Task: estimate the PBEsol result for MnFeIn4O8 (F-43m) (+2% biaxial strain in the (001) plane) (remark: not the ground state; doubtful).
Answer: electronic DOS in a window of about ±0.4 eV centered on the Fermi energy 0.233 states/eV per atom and spin polarisation of the electronic states near the Fermi level -90.03 %

Task: estimate the PBE result for orthorhombic Fe2GaO4 (Imma) (+2.4% (001) biaxial strain, out-of-plane dimension fixed) (remark: doubtful).
Answer: electronic DOS in a window of about ±0.4 eV centered on the Fermi energy 0.542 states/eV per atom and spin polarisation of the electronic states near the Fermi level -0.62 %

Q: What does PBEsol give for orthorhombic AsPd (Cmc21) (lattice parameters set to NiAs values)?
A: The electronic DOS in a window of about ±0.4 eV centered on the Fermi energy is 0.328 states/eV per atom.

Task: estimate the PBE result for tetragonal CoNiSi4 (P4/nmm).
Answer: electronic DOS in a window of about ±0.4 eV centered on the Fermi energy 0.215 states/eV per atom

Task: estimate the rev-vdW-DF2 result for trigonal AlB3N6Sc2 (P3m1) (lattice parameters set to Ga2AlB3N6 values).
Answer: electronic DOS in a window of about ±0.4 eV centered on the Fermi energy 0.324 states/eV per atom

Q: What does PBEsol give for Ta2NbN3 (P3) (-1.6% uniaxial strain along [11-20]) (remark: doubtful: the average over energy may be far from the value at the Fermi level itself, and can even change the other way)?
A: The electronic DOS in a window of about ±0.4 eV centered on the Fermi energy is 0.123 states/eV per atom.

Q: What does r²SCAN give for orthorhombic MoO3S6W2 (Cmmm) (2 GPa)?
A: The electronic DOS in a window of about ±0.4 eV centered on the Fermi energy is 0.248 states/eV per atom.

Q: What does TPSS give for hexagonal TiZn2 (P63/mmc) (-1% uniaxial deformation along [11-20])?
A: The electronic DOS in a window of about ±0.4 eV centered on the Fermi energy is 0.658 states/eV per atom, the spin polarisation of the electronic states near the Fermi level is -13.26 % and the maximum local spin moment is 0.955 μ_B.

Q: What does PW91 give for Ni2Ge (Pnma)?
A: The electronic DOS in a window of about ±0.4 eV centered on the Fermi energy is 0.496 states/eV per atom.

Q: What does r²SCAN give for trigonal Al3NSb2 (P3m1)?
A: The electronic DOS in a window of about ±0.4 eV centered on the Fermi energy is 0.096 states/eV per atom.

Task: estimate the PBEsol result for TaWN2 (P-6) (on the lattice of TaNbN2).
Answer: electronic DOS in a window of about ±0.4 eV centered on the Fermi energy 0.487 states/eV per atom

Task: estimate the r2SCAN+rVV10 result for orthorhombic AsIMo (Pnma).
Answer: electronic DOS in a window of about ±0.4 eV centered on the Fermi energy 0.546 states/eV per atom

Task: estimate the r²SCAN result for TiHfCN (Pm) (+0.8% uniaxial strain along [001]).
Answer: electronic DOS in a window of about ±0.4 eV centered on the Fermi energy 0.290 states/eV per atom, E(ε) − E(0) 0.929 meV per atom and uniaxial stress σ (positive in tension) 3.669 GPa

Task: estimate the WC result for monoclinic C3N5Zr8 (C2/m) (C2/m-type order, 29% pairs of dissimilar atoms).
Answer: electronic DOS in a window of about ±0.4 eV centered on the Fermi energy 0.274 states/eV per atom

Task: estimate the rSCAN result for CaCdSn6S8 (P-42m) (on the lattice of CaCdZn6S8).
Answer: electronic DOS in a window of about ±0.4 eV centered on the Fermi energy 0.437 states/eV per atom

Task: estimate the LDA result for monoclinic NbS3Se5W3 (Pm) (+3.6% (001) biaxial strain, out-of-plane dimension fixed).
Answer: electronic DOS in a window of about ±0.4 eV centered on the Fermi energy 0.240 states/eV per atom